Relaxed structures from a DFT study of the gas-phase protolysis WOCl4 + CH3SH → WO(CH3S)Cl3 + HCl

They can include metastable forms and fragments. Learned potentials proposed many of the starting structures.

A free molecule (1 C, 3 Cl, 3 H, 1 O, 1 S and 1 W atoms, singlet), relaxed in ωB97X-D3(BJ):
10
pbc="F F F"
W 0.338 -1.141 0.781
C -0.673 1.482 -0.821
H 0.319 1.9 -0.595
H -0.62 0.851 -1.72
H -1.388 2.299 -0.986
S -1.254 0.505 0.576
Cl 1.843 0.47 1.436
Cl -0.374 -2.014 -1.223
Cl 2.207 -2.473 0.472
O -0.396 -1.878 2.08

The reactants' complex (1 C, 4 Cl, 4 H, 1 O, 1 S and 1 W atoms, singlet), relaxed in ωB97X-D3(BJ):
12
pbc="F F F"
W 0.002 -0.073 1.744
Cl 2.268 0.162 1.996
Cl -2.117 -0.105 0.825
Cl -0.208 2.206 1.995
Cl 0.386 -2.115 0.756
O -0.396 -0.568 3.286
C 0.027 -0.341 -2.033
H 0.763 -1.154 -2.063
H -0.947 -0.74 -1.723
H -0.036 0.131 -3.022
S 0.631 0.856 -0.831
H -0.373 1.74 -0.93
